r2SCAN+rVV10 run on Co1 Fe1 Ni4 Ta2 (Cmmm, No. 65) (remark: doubtful: the reference from which the result counts may be unsound) finished: energy of mixing from TaCoNi2 and TaFeNi2 in the I4/mmm structure = -5.065 meV/atom